DFT results

| compound | symmetry | method | result |
|---|---|---|---|
| Fe1 Ga3 Ge2 La3 | P-62m, No. 189 | r²SCAN | EFG tensor eigenvalue V_zz for La 8.67 ×10²¹ V/m²; EFG asymmetry parameter η at the La site 0.52; abs(C_Q) for La 43.2 MHz; highest nuclear quadrupole resonance frequency of lanthanum 9.00 MHz; EFG tensor eigenvalue V_zz for Fe -4.05 ×10²¹ V/m²; EFG asymmetry parameter η at the Fe site 0.50 |
| La1 Pu1 Rb2 Se4 | P2/m, No. 10 | r²SCAN+rVV10 | per-atom electron population of the occupied Rb(4p) states 6.0; band center ε_4p − E_VBM of occupied Rb states -11.21 eV; per-atom electron population of the occupied La(5d) states 1.7; per-atom electron population of the occupied La(4f) states 0.2; band center ε_4f − E_VBM of occupied La states -1.68 eV; per-atom electron population of the occupied Pu(6d) states 2.0 |
| Na2W2O7 | Cmce | r²SCAN | cohesive energy with SOC 5.71 eV atom⁻¹ |
| Li2LaCeSe4 | P2/m | r²SCAN+rVV10 | m_h* (∥ b) 22 m_e |
| Cu3 O7 Sr2 Y1 | Pmmm, No. 47 | r²SCAN | DOS at the Fermi level 0.18 per eV per atom |
| C12H11Cl2N3Zn | P-1, No. 2 | r²SCAN+rVV10 | energy offset between the first and second valence bands 0.12 eV |
| Ba1 Ge3 Ir1 | I4mm, No. 107 | r²SCAN | 400–700 nm absorption cross section per volume of a sphere in water in the small-particle limit 18 μm²/μm³; 700–1350 nm absorption cross section per volume of a sphere in water in the small-particle limit 4.6 μm²/μm³ |
| Ir1 Si1 V1 | Pnma, No. 62 | r²SCAN | bulk modulus 211 GPa |
| La2 N6 Sr1 Ta2 | I4/mmm, No. 139 | HSE06 | calculated smallest direct gap 0.87 eV; calculated fundamental gap including spin–orbit effects 0.84 eV; calculated direct gap E_g,dir with spin-orbit coupling included 0.86 eV |
| Cs3 F8 Sb1 | P63mc, No. 186 | r²SCAN | electron density-of-states effective mass 1.2 m_e; CB effective density of states at 300 K 3.1e+19 cm⁻³; energy of the next conduction band above the lowest one 0.39 eV; hole mass 15 m_e; hole DOS mass m_dh 15 m_e; effective valence band density of states (300 K) 1.4e+21 cm⁻³ |
| SrRh6Ge3Si | P-6m2 | r²SCAN | 400–700 nm absorption cross section per volume of a sphere in water in the small-particle limit 15 μm²/μm³; 700–1350 nm absorption cross section per volume of a sphere in water in the small-particle limit 4.7 μm²/μm³ |
| Hf1 Zn2 | P-62m, No. 189 | r²SCAN | ε_2 at 3 eV excluding the intraband (Drude) term 17; ε_2 at 5 eV excluding the intraband (Drude) term 9.5 |